| Crystal | Space group | Method | Remark | Result |
|---|---|---|---|---|
| I41/amd ZrSiO4(100) on Fm-3m CdF2(111) | - | r2SCAN+rVV10 | - | W_sep 1.11 J m⁻²; shortest interfacial contact distance 2.13 Å; interfacial dipole energy 0.772 eV |
| MgGeP2(100)/K3Sb(0001) junction | - | r2SCAN+rVV10 | - | W_sep 0.874 J m⁻²; shortest interfacial contact distance 2.57 Å; interfacial dipole energy 2.73 eV |
| Ba4Te2I3 | P-3m1 | DFT-r2SCAN | - | modulus of rigidity 6 GPa; E-modulus 16 GPa |
| I4/mmm ZrH2(101) on Im-3m W(111), fit 3 | - | r2SCAN+rVV10 | - | W_sep 3.18 J m⁻²; shortest interfacial contact distance 1.86 Å; V_CPD -0.428 eV |
| P-3m1 ZrS2(0001) on I-42m Cu2CdGeTe4(001) | - | r2SCAN+rVV10 with HSE06 band edges | - | valence-band offset (film minus the substrate) -1.15 eV; conduction-band offset (film minus the substrate) -0.000181 eV |
| Im-3m Na(110) on P-3m1 CaMg2Sb2(0001) | - | r2SCAN+rVV10 with HSE06 band edges | this method failed a lab check: a barrier's change between two metals on one substrate | Schottky barrier height for electrons 0.142 eV; Schottky barrier height for holes 1.03 eV |
| AgIn5Se8(001)/HgF2(110) interface | - | r2SCAN+rVV10 with HSE06 band edges | - | valence-band offset (film minus the substrate) 1.86 eV; conduction-band offset (film minus the substrate) 0.556 eV |
| solid solution of beryllium in copper at a temperature of 900 K | - | DFT-r2SCAN | - | grain boundary segregation free energy -0.416 eV; segregation energy at the most favourable site -0.595 eV; ΔV per solute atom -2.80 Å³ |
| LuTaO4(010)/Y3Al5O12(110) junction | - | r2SCAN+rVV10 | - | shortest interfacial contact distance 1.78 Å |
| Ta2Ni9Cu | P4/mmm | DFT-r2SCAN | the magnetic order is undecided | net magnetic moment μ 0.04 Bohr magnetons per atom |
| a-Zn0.6B0.4O1.2/GaN interface | - | r2SCAN with hybrid band edges | a learned potential made the glass; this method failed a lab check: barrier for electrons | ΔEc (insulator relative to the semiconductor) 1.33 eV |
| HfMo2(111)/Cu(111) junction, fit 2 | - | r2SCAN+rVV10 | - | W_sep 4.00 J m⁻²; shortest interfacial contact distance 2.53 Å; V_CPD -0.115 eV |